First-principles data

We ran DD-PBE0 on HSE06 geometries on a Hf interstitial (Hfᵢ) in silicon-I (charge +2, spin 1, about C3v symmetry, nucleus: Si with 4 Si at 2.35 to 2.36 Å, 5.96 Å from the atom with the most spin, mean of 3 alike) (remark: the ground state is unsure) and found that its net spin on the atom (in its Voronoi cell) is 0.006 electrons.
We ran HSE06 on a N–N defect pair (Nᵢ–Nᵢ) in 4H-silicon carbide (4H polytype, charge +1, spin 1/2, about C1 symmetry, nucleus: Si with 4 C at 1.85 to 1.90 Å, 2.77 Å from the atom with the most spin) (remark: this charge is never the stable one) and found that its net spin on the atom (in its Voronoi cell) is 0.064 electrons, its net s spin on the atom (in its PAW sphere) is 0.011 electrons, its net p spin on the atom (in its PAW sphere) is 0.040 electrons and its net d spin on the atom (in its PAW sphere) is 0.008 electrons.